{"compound": "CsTlTeSe2(010) slab", "space_group": "C2/m", "system": "8.1 Å thick", "method": "r2SCAN+SOC", "remark": "doubtful: it includes the strain energy of another functional's geometry", "surface energy σ [J/m^2]": 0.25}
{"compound": "Np2Ni2In", "space_group": "P4/mbm", "method": "HSEsol", "remark": "not the ground state", "N(E) within ~0.2 eV of EF [states/eV per atom]": 0.615, "spin polarization near EF [%]": 31.76, "maximum local spin moment [μB]": 3.540}
{"compound": "KRhSe2(11-20) slab", "space_group": "P-3m1", "system": "9.6 Å thick", "method": "r2SCAN", "surface energy σ [J/m^2]": 0.70}
{"compound": "Y4CoAg", "space_group": "C2/c", "system": "(100) surface, 4.1 Å film", "method": "r2SCAN", "theoretical band gap [eV]": 0.00}
{"compound": "Heusler Co2MnGa", "system": "Ru_Ga center, 1/8 substitution", "method": "N12", "N(E) within ~0.4 eV of EF [states/eV per atom]": 0.668, "spin polarization near EF [%]": 46.54, "total magnetic moment per cell [μB]": 36.98, "maximum local spin moment [μB]": 2.750}
{"compound": "L12 CoPt3", "system": "Cu_Co center, 1/8 substitution", "method": "HISS", "N(E) within ~0.4 eV of EF [states/eV per atom]": 0.470, "spin polarization near EF [%]": 4.99, "total magnetic moment per cell [μB]": 24.01, "maximum local spin moment [μB]": 2.553}
{"compound": "HfFe5", "space_group": "F-43m", "system": "Cu_Fe center (16-fold site), 1/20 substitution", "method": "PET-OMat-S (machine-learned potential)", "ΔE_sub [eV]": 0.19}
{"compound": "Ca5As4P4", "space_group": "C2/m", "system": "Bi_As center, 1/8 substitution", "method": "GW (G0W0@PBEsol)", "theoretical largest eigenvalue gap in the neighborhood of the Fermi level [eV]": 1.376, "theoretical HOMO-LUMO gap [eV]": 1.376}
{"compound": "ZnRhF6(10-10) slab", "space_group": "R-3", "system": "7.2 Å thick", "method": "r2SCAN", "surface energy σ [J/m^2]": 0.83}
{"compound": "Rb2UO4(100) slab", "space_group": "I4/mmm", "system": "6.5 Å thick", "method": "r2SCAN", "theoretical band gap [eV]": 0.26}
{"compound": "SrCaMgP2(110) slab", "space_group": "Cmc2_1", "system": "8.2 Å thick", "method": "r2SCAN", "electron affinity χ [eV]": 1.90}
{"compound": "Si7C3", "space_group": "Cm", "system": "Al_Si center (site 4 of 7), 1/21 substitution", "method": "SG4", "ΔE_sub [eV]": -0.02}
{"compound": "Te(110) slab", "space_group": "Pm-3m", "system": "8.9 Å thick", "method": "r2SCAN", "surface energy σ [J/m^2]": 0.30}
{"compound": "Zn4Sn2SiGeN8", "space_group": "Pm", "method": "mBJ", "threshold energy for strong absorption (10 per micrometer) [eV]": 3.890, "optical reflectivity at a wavelength of 589 nm [%]": 16.92, "index of refraction at 589 nm": 2.396, "extinction coefficient at 589 nm": 0.044, "index of refraction at 193 nm": 2.498, "extinction coefficient at 193 nm": 0.775}
{"compound": "ZrNi6Ge6", "space_group": "P-31m", "method": "PBEsol", "a-axis length [Å]": 5.045, "length of lattice vector c [Å]": 7.737}
{"compound": "PtPdAl", "space_group": "Pnma", "system": "Pt_Pd[0] center, 24-atom supercell, referenced to the pure elements", "method": "HSE06", "remark": "doubtful: it includes the strain energy of another functional's geometry", "E_form [eV]": -0.02}
{"compound": "AgCu3", "space_group": "P4/mmm", "method": "EAM (force field)", "volume [Å^3/atom]": 13.2}
{"compound": "RhZn15", "space_group": "P312", "system": "neutral H interstitial, 48-atom cell", "method": "r2SCAN", "N(E) within ~0.4 eV of EF [states/eV per atom]": 0.210}
{"compound": "In3Ga2P5(100) slab", "space_group": "C2", "system": "18.0 Å thick", "method": "PBEsol", "electron affinity χ [eV]": 3.56}
{"compound": "Bi2O2S", "space_group": "Pnnm", "method": "PBEsol", "volume [Å^3/atom]": 17.4}
{"compound": "La4YCu5(110) slab", "space_group": "P4/mmm", "system": "7.5 Å thick", "method": "r2SCAN+SOC", "remark": "doubtful: it includes the strain energy of another functional's geometry", "surface energy σ [J/m^2]": 0.92}
{"compound": "Mg4SnSiO8", "space_group": "P3m1", "system": "V_Mg[0] center (site 2 of 2), 42-atom supercell", "method": "evGW@r2SCAN", "theoretical largest eigenvalue gap in the neighborhood of the Fermi level [eV]": 3.013, "theoretical HOMO-LUMO gap [eV]": 1.896}
{"compound": "Rh4InSe8", "space_group": "I-4m2", "system": "S_Se center (4-fold site), 1/16 substitution", "method": "r2SCAN", "ΔE_sub [eV]": -0.17}
{"compound": "Hf2ZrTaS8", "space_group": "P2/m", "method": "rev-vdW-DF2", "N(E) within ~0.4 eV of EF [states/eV per atom]": 0.286}
{"compound": "InGa3Al4As8", "space_group": "C2", "method": "evGW@r2SCAN", "theoretical largest eigenvalue gap in the neighborhood of the Fermi level [eV]": 1.585, "theoretical HOMO-LUMO gap [eV]": 1.585}
{"compound": "L21 Co2FeAl", "system": "Zn_Co center, 1/16 substitution", "method": "r2SCAN", "N(E) within ~0.4 eV of EF [states/eV per atom]": 0.302, "spin polarization near EF [%]": 11.75, "maximum local spin moment [μB]": 3.016}
{"compound": "In2Al3P2As3(100) slab", "space_group": "C2", "system": "18.2 Å thick", "method": "vdW-DF", "valence band maximum below the vacuum level [eV]": 4.58}
{"compound": "rock-salt ZnO", "system": "Se_O center, 1/27 substitution", "method": "BLYP", "theoretical largest eigenvalue gap in the neighborhood of the Fermi level [eV]": 0.728, "theoretical HOMO-LUMO gap [eV]": 0.728, "expt.": "undoped ZnO (wurtzite, P63mc): band gap = 3.44 eV (direct, low temperature)"}
{"compound": "SrMgPdGe2(100) slab", "space_group": "I-4m2", "system": "4.3 Å thick", "method": "PBEsol", "vacuum work function [eV]": 3.00}
{"compound": "Na2TaBiO6", "space_group": "R3", "system": "Ge_Bi center, 1/4 substitution", "method": "HISS", "remark": "doubtful", "total magnetic moment per cell [μB]": 0.500, "maximum local spin moment [μB]": 0.060}
{"compound": "Cd3HgZn3S7", "space_group": "R3m", "system": "V_Zn[0] center (site 1 of 3), 42-atom supercell, referenced to the pure elements", "method": "r2SCAN+D3(BJ)", "remark": "doubtful: it includes the strain energy of another functional's geometry", "E_form [eV]": 4.57}
{"compound": "ZrCrB", "space_group": "P4/nmm", "system": "neutral Cr vacancy, 24-atom cell, from the pure elements", "method": "OFR2", "E_form [eV]": 2.85}